DFT results

DFT (r2SCAN) predicts that interstitial F next to interstitial F in monoclinic HfO2 [P21/c] (charge -2, atom: O with 3 Hf at 2.06 to 2.12 Å, 1 F at 2.25 Å and 2 O at 2.46 to 2.67 Å, 2.3 Å from the defect) has a ground-state q$_{Bader}$(O) of -1.27 e and a change in O Bader charge relative to the perfect crystal of 0.02 e.

RPBE at r2SCAN's lattice gives Ti on Si's site next to interstitial H in β-Si3N4 [P63/m] (charge -2, Cs symmetry, local vibrational mode: the highest of 7) a harmonic frequency calculated in the 84-atom host supercell with one k-point of 1731 cm^-1.

harmonic transition-state theory on RPBE//rev-vdW-DF2 predicts that HCOOH* → HCO* + OH* on CO-precovered Ru(0001) (9.8 CO/nm²) (1.02 nm² cell) (remark: the barrier may be too high, as the path starts above the reactants' lowest state) has a log₁₀ of the forward rate constant k$_{f}$ (s⁻¹) at 200 °C of -4.2, a log₁₀ of the forward rate constant k$_{f}$ (s⁻¹) at 300 °C of -1.4, a log₁₀ of the forward rate constant k$_{f}$ (s⁻¹) at 400 °C of 0.6 and a log10 of the site-normalized backward rate constant in s⁻¹ at unit coverages, 300 °C of 3.3.

HSE06 ΔSCF on r2SCAN geometries predicts that an In atom (with a share of the trapped electrons; neighbours O at 2.12, 2.19, 2.27 and 2.44 Å; nearest metal Zn at 3.04 Å; 2.59 Å from the defect) at interstitial H (charge -1; as a hydroxyl; nearest metals Zn at 2.5 Å, Ga at 2.5 Å, In at 2.6 Å, Zn at 2.6 Å and Zn at 2.9 Å) in amorphous In-Ga-Zn oxide (In:Ga:Zn = 1:3:6) (remark: not checked against measurements; a learned potential made the glass; metals trap two of the electrons, and in HSE06 such forms are almost never as stable as charge +1; includes a lasting rearrangement of the glass; without the cell's charged background, about 0.2 eV higher per unit of positive charge) has a XPS chemical shift ΔE$_{b}$ of the In 3d level relative to its mean in the defect-free film of -0.60 eV.

PBEsol on rescaled r2SCAN geometries predicts that a freestanding (100) thin film (t = 0.54 nm) of copper [Fm$\bar{3}$m, cubic] (3 atomic layers, 300 K, current along [011]) (remark: not checked against measurements) has a width-normalized ballistic conductance at ΔE$_{F}$ = -0.2 eV of 8.87 G₀/nm, a width-normalized ballistic conductance at ΔE$_{F}$ = -0.1 eV of 8.96 G₀/nm, a width-normalized ballistic conductance at ΔE$_{F}$ = +0.1 eV of 9.06 G₀/nm and a width-normalized ballistic conductance at ΔE$_{F}$ = +0.2 eV of 9.11 G₀/nm.

transition-state theory on RPBE//r2SCAN+rVV10 predicts that the reaction BH3(g) → BH2* + H* (dissociative adsorption) at the two atoms of one dimer (bare Ge and bare Ge) on bare Si(001)-2×1 capped with three atomic layers of Ge (2.36 nm² cell) (remark: r2SCAN+rVV10 missed its lab check on barriers) has a log k (base 10, s⁻¹) referenced to the adsorbed state, T = 400 °C of 11.7, a log k (base 10, s⁻¹) referenced to the adsorbed state, T = 600 °C of 12.1, a log k (base 10, s⁻¹) referenced to the adsorbed state, T = 800 °C of 12.3 and a log k (base 10, s⁻¹) referenced to the adsorbed state, T = 1000 °C of 12.4.

ωB97M-V//ωB97X-D3(BJ) gives gaseous Ru(Me-amd)2(CO)2 (name: dicarbonylbis(N,N'-dimethylacetamidinato)ruthenium) a change in cation energy upon geometry optimization from the neutral structure of -0.30 eV.

DFT (r2SCAN) predicts that a Ga atom (bonded to 4 O; 2.83 Å from the defect) at interstitial H (charge -1; as a hydroxyl; nearest metals Ga at 2.5 Å, Ga at 2.6 Å, Zn at 2.6 Å, In at 2.8 Å and Ga at 2.8 Å) in a-In–Ga–Zn–O with cation ratio In:Ga:Zn = 1:2:1 (remark: not checked against measurements; a learned potential made the glass; it may ionize in a larger cell; metals trap two of the electrons, and in HSE06 such forms are almost never as stable as charge +1; without the cell's charged background, about 0.2 eV higher per unit of positive charge; with the core hole its sign may differ) has an initial-state Ga 1s core-level shift (CLS) from the mean Ga binding energy in the defect-free film of -0.26 eV and an initial-state ΔBE(Ga 1s) vs. the same atom without the defect of 0.03 eV.

B3LYP-D4/C-PCM with no outer waters gives [Ni(C$_{5}$H$_{5}$N)(H$_{2}$O)$_{5}$]²⁺ dissolved in water (octahedral, triplet, ligand bound by 1 ring N; ligand, in any protonation state: pyridine) a maximum harmonic vibrational wavenumber of 3828 cm^-1.

DFT (PBEsol) predicts that Cu segregated at the Σ5 (310)[001] symmetric tilt grain boundary in bcc Mo (one solute atom per 0.78 nm²) (remark: only its sign in r2SCAN was checked against measurements) has a ΔW$_{sep}$ per solute atom (Rice-Wang), solute at the most stable site of either fracture surface, negative for embrittlement of -1.09 eV.

transition-state theory on rev-vdW-DF2//r2SCAN+rVV10 predicts that the reaction O-[C4H12NSi]* + MoCl5 → O-MoCl4* + [C4H12NSi]Cl at a full inhibitor layer of bis(dimethylamino)dimethylsilane (bound by SiMe2(NMe2)2 + H* → SiC4H12N* + C2H7N; 3.1 per nm²), less one molecule per cell, on amorphous Ta$_{2}$O$_{5}$ surface bearing 4.7 OH groups per nm² (1.27 nm² cell, gas at 10 Pa) (remark: not checked against measurements; an unconfirmed saddle; one patch of a glass that a learned potential made; other bonds change too; the adsorbed precursor is ionized, so this holds only at about one per cell; the slab has a lower form; with estimated vibrations) has a common logarithm of the net per-site reaction rate in s⁻¹ at 250 °C, competition from other reactions ignored of -9.5, a common logarithm of the net per-site reaction rate in s⁻¹ at 400 °C, competition from other reactions ignored of -7.7 and a common logarithm of the net per-site reaction rate in s⁻¹ at 550 °C, competition from other reactions ignored of -6.5.

a collision-limit estimate on r2SCAN-D4//PBE0-D3(BJ) gives the gas-phase reaction Ta(nPr)Cl4 → TaCl4 + nPr (remark: not checked against measurements) an upper bound on log10(k∞/s⁻¹) at 200 °C of -2.3, an upper bound on log10(k∞/s⁻¹) at 300 °C of 1.6 and an upper bound on log10(k∞/s⁻¹) at 400 °C of 4.3.

scalar-relativistic PBE0 predicts that the Br–Ta pair (neutral atoms, isolated) (lowest electronic state found, relative to the separate atoms) (remark: not checked against measurements) has a V(r = 0.35 Å) of 8732.0 eV, a V(r = 0.4 Å) of 5950.7 eV, a V(r = 0.45 Å) of 4192.8 eV, a V(r = 0.5 Å) of 3012.8 eV, a V(r = 0.6 Å) of 1577.1 eV and a V(r = 0.7 Å) of 876.3 eV.

r2SCAN+rVV10 gives a freestanding (110)-oriented rutile TiO$_{2}$ (P42/mnm) film 4 cation layers thick (2×1 cell, with 2 NH3 taken up on each face per 38 Å² cell) (remark: not checked against measurements) a mean cation q$_{Bader}$ (cation layer 1 from the surface, two-face average) of 2.33 e and a mean cation q$_{Bader}$ (cation layer 2 from the surface, two-face average) of 2.35 e.

PBE0-D3(BJ) predicts that the gas-phase reaction GaH2(NMe2) → GaH + HNMe2 (remark: not checked against measurements) has a ΔH‡_298K for a single step of 237.7 kJ mol⁻¹ and a one-step entropy change on activation at 298 K and 1 bar of 14 J/(mol K).

PBE0-D3(BJ) gives the gas-phase reaction Pt(dmap)2 → Pt(dmap) + dmap (dmap: 1-dimethylamino-2-propoxo) (remark: not checked against measurements) a bond strength as the dissociation enthalpy at T = 298 K of 494.3 kJ mol⁻¹ and a ΔS$_{rxn}$ at 298 K and 1 bar of 257 J/(mol K).

DFT (PBEsol) predicts that polar orthorhombic (Pca21) ZrO2 with Ta on 12.5% of the cation sites and compensating vacancies on 3.12% of the cation sites (stress-free, one quasi-random Zr27Ta4O64 cell, uniform polarization reversal through the tetragonal structure) (remark: not checked against measurements) has a transition-state energy for polarization switching, relative to the initial polar state of 42.4 meV per formula unit, an energy offset of the reversed-polarization state from the starting state, without dopant migration of 8.4 meV per formula unit and a half of the polarisation reversal 2P_s along the c-axis of 55.8 μC/cm².

r2SCAN+rVV10 predicts that one H2 molecule in HfSiO$_{4}$ (amorphous) (at one cell's bottleneck, in a ring of 4 Hf, 2 Si and 6 O atoms, centred 2 Å from the nearest atom of the undisturbed glass, closest contact H to O 2.10 Å, at the transition state) (remark: a learned potential made the glass) has a highest harmonic frequency of the guest (host atoms fixed) of 4440 cm^-1, a rigid-host harmonic frequency ω of guest mode 2 (in descending order of frequency) of 760 cm^-1, a 3rd largest harmonic wavenumber of the guest species with the host immobilized of 460 cm^-1, a 4th highest harmonic frequency from the guest-only partial Hessian of 370 cm^-1 and a 5th highest harmonic frequency from the guest-only partial Hessian of 280 cm^-1.

ωB97M-V/C-PCM//B3LYP-D4 gives F⁻-induced Si–N bond scission in Si(NH$_{2}$)$_{2}$(OH)-NHSiH$_{3}$ (a cluster representing silicon nitride) in water (3 further explicit waters, etchant at 1 mol/L, associative path) (remark: this method missed its lab check; the change with temperature is unreliable; ωB97M-V's Si-N barriers are far below those from measured etch rates) a log10 k (Eyring, per bond, k in s⁻¹, 80 °C, 1 M etchant) of -0.1.

DFT (LDA) predicts that Y-substituted wurtzite GaN (16.7% cation-site substitution) ((0001) film at 0% biaxial strain, one quasi-random Ga40Y8N48 cell, uniform polarization reversal through the layered hexagonal structure) has a half of the polarisation reversal 2P_s along the c-axis of 122.8 μC/cm².

PBEsol on rescaled r2SCAN geometries gives a free-standing 1.23 nm thick (111) film of CoSi2 [Fm-3m] (12 atomic layers, both faces Si-terminated and cut 0.77 Å above the next Co layer, 300 K, current along [1-21]) (remark: not checked against measurements) a width-normalized ballistic conductance at ΔE$_{F}$ = -0.2 eV of 13.6 G₀/nm, a width-normalized ballistic conductance at ΔE$_{F}$ = -0.1 eV of 13.4 G₀/nm, a width-normalized ballistic conductance at ΔE$_{F}$ = +0.1 eV of 12.0 G₀/nm and a width-normalized ballistic conductance at ΔE$_{F}$ = +0.2 eV of 10.2 G₀/nm.

rev-vdW-DF2 gives the reaction CH3N(C)CH2CH(CH3)O* + O* → CH3N(C)CH2CH(CH2)O* + OH* on Ni(111) a TS C···H distance (bond cleavage) of 1.52 Å, a length of the forming H-O bond in the transition state of 1.16 Å, a magnitude of the imaginary vibrational wavenumber at the saddle point, slab kept rigid of 1120 cm^-1, a q$_{ads}$(TS), net Bader charge of -1.54 e and a ΔE$_{ZPE}$‡ for the forward reaction of -0.18 eV.

HSE06 on r2SCAN geometries predicts that an In atom (neighbours O at 2.09, 2.12, 2.12, 2.29 and 2.34 Å; nearest metal Zn at 3.10 Å; 2.35 Å from the defect) at an O vacancy (charge +1; the missing O was bonded to 2 In, 1 Ga and 1 Zn; nearest metals Ga at 1.8 Å, Zn at 2.3 Å, In at 2.4 Å, In at 3.1 Å and Ga at 3.7 Å) in low-density amorphous InGaZnO$_{4}$ (5.24 g/cm³) (remark: a learned potential made the glass; this form is never the stable one in HSE06) has a s-orbital spin population in the atom's PAW sphere of 0.007 electrons, a l = 1 projected spin population in the atom's PAW augmentation sphere of 0.002 electrons and a d component of the site-projected spin magnetisation (PAW sphere) of 0.001 electrons.

ωB97M-V/SMD//B3LYP-D4 predicts that the third intermediate in the aqueous cleavage of the Si-N bond of Si(OH)2F-NHSiH3 (a cluster model of silicon nitride) by F⁻ (3 further explicit waters, etchant at 1 mol/L, associative path; at this point: adduct) has a Wiberg bond index of the Si–N bond to the leaving group of 0.34, a net atomic charge of the silicon centre from intrinsic atomic orbitals of 1.91 e and a q$_{IAO}$(leaving N) of -0.95 e.